Simulation summary

When K(110) on Nb-ended Nb2AlC(0001) (211 MAX structure) is calculated with r2SCAN+rVV10, the ideal work of separation (W_sep) is 1.09 J/m^2, the work of adhesion (capped at twice the metal surface energy) is 0.26 J/m^2, the wetting angle is 0 deg and the separation between the metal and substrate slabs is 3.23 angstrom.
When AlSb(001) contacted by ScNi is calculated with r2SCAN with HSE06 band edges (remark: this method failed its lab check), the electron barrier height is 0.68 eV and the hole barrier height is 0.89 eV.
When Ru(0001) on TaN-ended TaN(10−11) (tungsten carbide structure) is calculated with r2SCAN+rVV10, the ideal work of separation (W_sep) is 4.10 J/m^2, the work of adhesion (capped at twice the metal surface energy) is 4.10 J/m^2, the wetting angle is 75 deg and the separation between the metal and substrate slabs is 2.07 angstrom.
We ran HSE on a substitutional O impurity (As or P site) at the In0.5Ga0.5P/GaAs(001) interface (1.56×10¹⁴ per cm²) and found that its E(As site, bulk GaAs) − E(main interface site) is 0.50 eV, its E(P site, 2nd In0.5Ga0.5P atomic layer) − E(main interface site) is 0.00 eV and its E(P site, bulk In0.5Ga0.5P) − E(main interface site) is 0.02 eV.
When BP(001) contacted by Nb3Au2 is calculated with r²SCAN, the interfacial energy γ is 0.86 J/m^2.
When amorphous Ta0.6Ge0.4O2.3 on Ge is calculated with r²SCAN (remark: a learned potential made the glass; this method failed its lab check), the density ρ of the insulating film is 5.587 g/cm³ and the insulator ε∞ is 3.335.
We ran r2SCAN+rVV10 on a film of rhombohedral As(0001) on monoclinic HfO2(10-1) and found that its minimum interfacial distance is 1.88 angstrom and its interface dipole is 0.20 eV.
We ran r2SCAN with HSE06 band edges on a crystalline ReW electrode on ZrO2, with 4.5 interfacial O atoms per nm² (remark: a learned potential made the glass; doubtful) and found that its hole barrier height is 3.522 eV.
We ran r2SCAN+rVV10 on a film of rhombohedral Ti5Al2C3(0001) on cubic MgSe(100) and found that its minimum interfacial distance is 2.70 angstrom and its interface dipole is 2.17 eV.
We ran r2SCAN with HSE06 band edges on W3Hf on amorphous SiO2 (remark: a learned potential made the glass; doubtful) and found that its hole barrier height is 5.296 eV.
When AlGaSb2(001) contacted by Ti5Ge3 is calculated with r2SCAN with HSE06 band edges (remark: this method failed a lab check: a barrier's change between two contacts on one III–V crystal; this method failed a lab check: a barrier's change between two nitrides or other such compounds on Si or Ge), the electron barrier height is 0.44 eV and the hole barrier height is 0.41 eV.
We ran r2SCAN+rVV10 on the Be(0001)/CoSi2(111) interface and found that its ideal work of separation (W_sep) is 2.81 J/m^2, its work of adhesion (capped at twice the metal surface energy) is 2.81 J/m^2, its wetting angle is 66 deg and its separation between the metal and substrate slabs is 1.85 angstrom.
We ran r2SCAN+rVV10 on Fd-3m MgAl2O4(110) on P42/mnm SnO2(100) and found that its separation work is 1.93 J/m^2, its minimum interfacial distance is 1.83 angstrom and its interface dipole is -0.42 eV.
When Pm-3m SrTiO3(100) on P-3m1 La2O3(0001) is calculated with r2SCAN+rVV10, the separation work is 1.52 J/m^2, the minimum interfacial distance is 1.86 angstrom and the interface dipole is 0.49 eV.
We ran r²SCAN on Si(111) contacted by Hf2Si, with segregated C and found that its interfacial energy γ is 0.96 J/m^2.
We ran r2SCAN+rVV10 on Pmc21 AlGaN2(110) [wurtzite (10-10)] on I4/mmm Ca4P2O(110) and found that its separation work is 1.13 J/m^2, its minimum interfacial distance is 2.38 angstrom and its interface dipole is 1.58 eV.